DFT results

According to CCSD(T)//ωB97X-D3(BJ), the gas-phase electron-impact dissociative ionization e + BH<sub>2</sub>Br → BHBr⁺ + H + 2e (remark: not checked against measurements) has a thermochemical threshold at 0 K of 11.86 eV. According to DFT (r2SCAN), Ir substituting for Hf in baddeleyite-type hafnium dioxide (total magnetic moment 1 μB for q = -4 and 0 μB for q = -5, metastable configuration at q = -5) (remark: one charge is never the lowest (negative U); an unsure charge correction; the host also self-traps holes; from an extrapolated curve; such barriers missed their lab check, and real ones can be far lower) has a classical hole-capture energy barrier from the crossing of the configuration-coordinate curves, initial charge -5 of 2.44 eV. At the optB88-vdW//rev-vdW-DF2 level, the reaction Ni(tmeda)Cl* + AlH(CH3)2Cl* → Ni(tmeda)(CH3)Cl* + AlH(CH3)Cl* on Al/Ni-terminated NiAl(110) (tmeda: tetramethylethylenediamine) (remark: the same calculation in rev-vdW-DF2 missed its lab check; only an estimate, as no saddle converged; further bonds break past the saddle) shows an activation energy relative to the separately adsorbed reactants of 1.49 eV. According to harmonic transition-state theory on rev-vdW-DF2, the reaction Ti(N(CH3)2)Cl2* → Ti(N(CH3)2)Cl* + Cl* on Al-terminated γ-TiAl(110) (remark: this method missed its lab check on barriers) has a base-10 logarithm of the forward reaction rate constant in s⁻¹ at 200 °C of 8.0, a base-10 logarithm of the forward reaction rate constant in s⁻¹ at 300 °C of 8.9, a base-10 logarithm of the forward reaction rate constant in s⁻¹ at 400 °C of 9.6 and a log10 of the reverse rate coefficient in s⁻¹ per surface site at 300 °C, for unit coverages of the reacting species of 11.9. According to r2SCAN+rVV10, the reaction Si2H6(g) → Si2H5* + H* (dissociative adsorption; Si2H5 goes to the Si atom and H to the As atom) at the two atoms of one dimer (bare Si and bare As) on clean Si(001)-2×1 (2.36 nm² cell) (remark: this method missed its lab check on barriers; a lower path may exist) has a forward reaction barrier from the adsorbed state of 1.13 eV, an energy of the transition state above the separated reactants of 0.48 eV and an E<sub>a</sub>,overall (largest energy increase from any state to a later one) of 1.13 eV. According to HSE06 (partly with r2SCAN force constants) + T-matrix and Boltzmann transport, C on N's site in wurtzite AlN [P63mc] (charge -1, no free-carrier scattering, 1e20 defects/cm³) (remark: the same calculation in r2SCAN missed its lab check on dopants that give free carriers; the defect's scattering is probably a little low; the change in the bonds probably reaches beyond the atoms calculated) has a mean phonon-defect scattering rate τ⁻¹ at a frequency of 2 THz of 0.046 ns⁻¹, a mean phonon-defect scattering rate τ⁻¹ at a frequency of 3 THz of 0.28 ns⁻¹, a mean phonon-defect scattering rate τ⁻¹ at a frequency of 4 THz of 1.0 ns⁻¹, a mean phonon-defect scattering rate τ⁻¹ at a frequency of 6 THz of 9.2 ns⁻¹, a mean phonon-defect scattering rate τ⁻¹ at a frequency of 8 THz of 26 ns⁻¹ and a mean phonon-defect scattering rate τ⁻¹ at a frequency of 12 THz of 11 ns⁻¹. According to RPBE//rev-vdW-DF2, the reaction CHC* → C2* + H* on Al-terminated RuAl(100) has an E<sub>TS</sub> − E<sub>IS</sub>, with the adsorbed reactant as initial state of 0.81 eV. According to DFT (r2SCAN), the H-N pair (H<sub>i</sub>–N<sub>O</sub>) in hafnon (hafnium orthosilicate) (charge 0, C1 symmetry, atom: the defect's H, with 1 N and 1 Hf as neighbours) has an Einstein wavenumber ν̃_E in the stiffest direction with the remaining atoms held fixed of 3264 cm^-1, a ν̃_E (intermediate-stiffness axis, all other atoms fixed) of 1112 cm^-1 and a lowest principal Einstein frequency of the atom with the rest of the lattice held fixed of 753 cm^-1. According to detailed balance with unit sticking on optB88-vdW//rev-vdW-DF2, Ru(Me-amd)2(CO)2 adsorbed on Ru(10-15) (Me-amd: N,N'-dimethylacetamidinate) (remark: the same calculation in rev-vdW-DF2 missed its lab check on binding energies; some starts fell apart, so it may be short-lived) has a base-10 logarithm of the desorption rate constant in s⁻¹ at 200 °C of -33.8, a base-10 logarithm of the desorption rate constant in s⁻¹ at 300 °C of -23.5 and a base-10 logarithm of the desorption rate constant in s⁻¹ at 400 °C of -16.3. According to PBE0-D3(BJ)//ωB97X-D3(BJ), gaseous MoCp(allyl)(CO)2 (name: (allyl)dicarbonyl(cyclopentadienyl)molybdenum) (remark: not checked against measurements) has a vertical ionisation energy (VIE) of 7.10 eV, an adiabatic ionization energy of 6.81 eV, an EA (adiabatic, to the rearranged anion) of 0.27 eV and a VDE of the rearranged anion of 2.36 eV. According to DFT-PBEsol, the band of the Si-H stretch of SiH2 bonded to two Si (2 modes per cell) at the reacting site after the step Si2H6(g) → Si2H5* + H* (at the two atoms of one dimer (bare Si and bare Si)) on clean Si0.75Ge0.25(001)-2×1 (cell area 2.4 nm²) (remark: the product may have lower forms) has a harmonic freq. (intensity-weighted avg.) of 2120 cm^-1. According to r2SCAN+rVV10, Al<sub>0.75</sub>Sc<sub>0.25</sub>N in the NaCl (B1) structure containing 2.08% lanthanum on the metal sites (fully relaxed, single Al<sub>35</sub>Sc<sub>12</sub>LaN<sub>48</sub> SQS) (remark: this method missed its lab check) has an energy above the wurtzite phase of 218.3 meV per formula unit. At the DFT (r2SCAN) level, W on In's site next to a vacancy of In in InGaZnO4 [P2/m] (Ga and Zn ordered in rows, charge 0, on the In site with 6 O at 2.15 to 2.21 Å and the In site with 6 O at 2.17 to 2.23 Å, atom: W with 6 O at 1.83 to 2.17 Å, part of the defect) shows a QTAIM atomic charge of W in the ground state of 3.03 e. According to r2SCAN+rVV10 on rev-vdW-DF2 geometries, single V atom on freestanding 1H-NbS<sub>2</sub> monolayer with one S vacancy in the top S layer (remark: this method missed its lab check; noisy, as this method makes the sheet falsely magnetic) has a binding energy at the most stable site, relative to the free atom (positive = bound) of 4.73 eV, a transition-state energy for penetration relative to the free atom of -2.67 eV, an energy at the most stable site relative to an adatom on the pristine sheet of 0.15 eV and a transition-state energy of through-layer migration, adatom on the pristine layer as reference of 2.20 eV. According to r2SCAN+rVV10, the reaction O-H* + MoO2Cl2 → O-MoO2Cl* + HCl on O-terminated TiN(111) with 1 ML O on the sites of the next N layer and H on 1/3 of the O atoms (0.93 nm² supercell) (remark: this method missed its lab check on barriers; the path was followed in a higher electronic state) has a saddle-point energy relative to the isolated reactants of -0.33 eV. At the LAK level, InPd<sub>2</sub>Lu<sub>2</sub> [P4/mbm] (structure optimized with r2SCAN) shows a Sharvin conductance per unit area through the (001) plane of 0.384 ×10¹⁵ S/m², a Sharvin conductance per unit area through the (100) plane of 0.297 ×10¹⁵ S/m², a Sharvin conductance per unit area through the (110) plane of 0.278 ×10¹⁵ S/m², a Sharvin conductance per unit area through the (101) plane of 0.400 ×10¹⁵ S/m² and a Sharvin conductance per unit area through the (111) plane of 0.391 ×10¹⁵ S/m². At the DFT (r2SCAN) level, amorphous indium gallium zinc oxide (In:Ga:Zn = 1:3:2 in atomic ratio) with interstitial hydrogen (charge -1, H coordinated by 2 Zn (1.65 Å, 1.69 Å), nearest-neighbour O of H at 2.53 Å) (remark: a learned potential made the glass; this method's wavenumbers just missed their lab check) shows a maximum harmonic vibrational wavenumber of H of 1760 cm^-1 and a H Bader charge of -0.45 e. At the B2GP-PLYP-D3(BJ)//ωB97X-D3(BJ) level, the gas-phase dissociation GeMe3(NHMe) → GeMe2(NHMe) + CH3 (remark: not checked against measurements) shows a D_0 of 3.26 eV. According to r2SCAN+rVV10, wurtzite ZnO with an oxygen vacancy at a 180° domain wall on the (21-30) plane (IDB* wall with one kink per 2.5 unit cells, moving by kink propagation, q = +2, wall area per defect 89 Å²) (remark: not checked against measurements; uncorrected for its images' field, which can attract the wall) has a domain-wall step barrier through the defect, easier direction of 0.157 eV, an E<sub>b</sub> (wall step through the defect, harder direction) of 0.160 eV, an overall activation energy for the domain wall to cross the defect, easier direction of 0.751 eV and an overall energy barrier for the domain wall to pass the defect, harder direction of 0.823 eV. At the LAK + Boltzmann transport with a constant relaxation time level, PdYSi [Pmmn] (after r2SCAN structural relaxation, unit cell with a < c < b) (remark: the same calculation in r2SCAN missed its lab check on Hall coefficients for a constant mean free path; a component's sign depends on the scattering that is assumed; so anisotropic that a polycrystal's value can lie far from the mean) shows an ordinary low-field Hall coefficient R<sub>H</sub> for B ∥ a at 295 K (negative for electrons) of 3.67 ×10⁻¹⁰ m³/C, an ordinary Hall effect (OHE) coefficient in a weak b-axis magnetic field at 295 K (negative for electrons) of 13.4 ×10⁻¹⁰ m³/C, a normal Hall coefficient at 295 K in a weak magnetic field parallel to c (negative for n-type conduction) of 3.19 ×10⁻¹⁰ m³/C and an ordinary Hall coefficient R<sub>0</sub> in the weak-field limit at 295 K, averaged over directions (negative for electron-like carriers) of 6.75 ×10⁻¹⁰ m³/C. At the r2SCAN+rVV10 level, the reaction O-H* + MoO2Cl2 → O-MoO2Cl* + HCl at a full inhibitor layer of chlorotrimethylsilane (bound by SiMe3Cl + H* → SiC3H9* + HCl; 2.7 per nm²) on a-Al<sub>2</sub>O<sub>3</sub> with a surface OH coverage of 7.2 per nm² (1.11 nm² supercell) (remark: not checked against measurements; one patch of a glass that a learned potential made; the slab has a lower form) shows a saddle-point energy relative to the isolated reactants of 0.13 eV, a transition-state energy relative to the adsorbed state of 0.76 eV, a reaction energy from the separated reactants to the adsorbed products of -0.36 eV and a net reaction energy with reactants and products at infinite separation of -0.24 eV. According to LC-ωPBE-D3(BJ)/SMD//B3LYP-D4, the aqueous Si-Si cleavage reaction between HF and the SiH<sub>2</sub>(OH)-Si(OH)<sub>3</sub> cluster model of silicon (with 3 extra explicit water molecules and 1 M etchant, via an associative route) (remark: this method missed its lab check; the change with temperature is unreliable) has a per-bond log10 TST rate (rate in s⁻¹) for 1 M etchant at T = 80 °C of -4.6. According to RPBE//rev-vdW-DF2, the Mo/N-terminated (001) surface of β-phase Mo<sub>2</sub>N with a layer of adsorbed O atoms (surface cell area 1.08 nm²) (remark: not checked against measurements; the surface itself rearranges; at best metastable in rev-vdW-DF2; the program warned about an electronic state; may be far too high, as forms that rebuild the surface were set aside) has an average formation energy per adsorbate with respect to O<sub>2</sub> gas, 17.6 adsorbates/nm² of -2.17 eV. At the HISS level, V_N near the Al<sub>2</sub>SiO<sub>5</sub>/GaN(0001) interface (1.5 Å into the GaN from interface 1, the Ga face, (0001), of GaN against Al2SiO5, total charge +1, reaction: the N vacancy + H2 → 2 H on its cations) (remark: one path at one site in one model; not checked against measurements) shows an E<sub>a</sub> (forward) of 0.38 eV, an energy of the transition state relative to the final state of 1.87 eV and an energy of reaction (final minus initial state) of -1.48 eV. According to DFT (r2SCAN), an In atom (with a share of the trapped electrons; neighbours O at 2.08, 2.10 and 2.12 Å; nearest metal In at 2.90 Å; 3.64 Å from the defect) at interstitial H (charge -1; as a hydroxyl; nearest metals Ga at 2.3 Å, In at 2.6 Å, Ga at 2.7 Å, In at 3.0 Å and Ga at 3.5 Å) in a-In-Ga-O (cation ratio In:Ga = 2:1) (remark: a learned potential made the glass; it may ionize in a larger cell; metals trap two of the electrons, and in HSE06 such forms are almost never as stable as charge +1; includes a lasting rearrangement of the glass) has an additional s electron count in the atom's sphere compared with its defect-free value of 0.18. At the binary-encounter-Bethe (BEB) theory on Hartree-Fock orbitals with an ωB97M-V threshold level, gaseous SnHEt3 (name: triethylhydridotin) (remark: not checked against measurements) shows a maximum total ionisation cross section by electron impact of 21.4 Å² and an electron energy at the ionization cross section maximum of 70 eV. At the rev-vdW-DF2 level, the reaction WO2* → WO* + O* on W(110) (remark: this method puts whole depositions too far uphill) shows an energy change of the surface reaction, each species adsorbed on its own of 0.20 eV. At the DFT (r2SCAN) level, C on F's site in alpha-AlF3 [R-3c] (remark: the spin is unsure) shows a no. of unpaired electrons for defect charge +3 of 0.0, a no. of unpaired electrons for defect charge +2 of 1, a no. of unpaired electrons for defect charge +1 of 0.0, a no. of unpaired electrons for defect charge 0 of 1, a no. of unpaired electrons for defect charge -1 of 2 and a no. of unpaired electrons for defect charge -2 of 1. According to RPBE-D3//r2SCAN+rVV10, MoOCl<sub>4</sub> adsorbed on 4H-SiC(0001) with monolayer OH termination of the top Si atoms (molecular adsorption, coverage 1.02 nm⁻²) (remark: not checked against measurements; the gap nearly closes, so it's sensitive to the cell and method; an idealized termination) has an adsorption energy, defined as E(adsorbate/surface) − E(surface) − E(free adsorbate) of -0.55 eV. According to r2SCAN+rVV10, the etch step (*O)2Si(OH)2 + H2O(g) + H2O(g) → (*O)Si(OH)3 + *OH + H2O(g) (H2O breaking the Si-O back bond, with a second H2O as the proton's relay; once the site has reacted with 1 H2O) on amorphous SiO2 with 4.1 OH per nm² (at the Si that starts bonded to O at 1.62, O at 1.63, O at 1.63 and O at 1.64 Å, whose 1.63 Å bond breaks, 1.45 nm² cell) (remark: this method missed its lab check on barriers; a higher saddle may lie on the way; one patch of a glass that a learned potential made; one site of one small amorphous model; the surface is metastable, as it has a lower form) has a ΔE‡ relative to the adsorbed reactants of 1.17 eV, a ΔE<sub>TS</sub> vs. isolated reactants of -0.25 eV and a reverse activation energy relative to the adsorbed products of 0.77 eV. At the PBE0-D3(BJ) level, the gas-phase reaction AlCl2(NHtBu) → AlCl2 + NHtBu (remark: not checked against measurements) shows a bond dissociation enthalpy (BDE) at 298 K of 397.4 kJ/mol and a ΔS of reaction at T = 298 K and p = 1 bar of 190 J/(mol K). At the DFT (r2SCAN) level, Be-doped, O-deficient tetragonal HfO<sub>2</sub> (P42/nmc) with Be on 3.12% of cation sites and compensating vacancies on 1.56% of O sites (film constrained in plane to the (111) net of the polar phase, biaxially strained by 0%, own lowest-energy orientation, alloy modeled by one Hf<sub>31</sub>BeO<sub>63</sub> SQS) (remark: not checked against measurements; the tetragonal cell is distorted, and is tetragonal only on average; the atoms moved further after the cell was relaxed, which leaves some stress) shows a smallest of the three pseudocubic lattice parameters of 5.058 Å, a median of the three pseudocubic lattice parameters of 5.076 Å and a longest pseudocubic axis of 5.183 Å.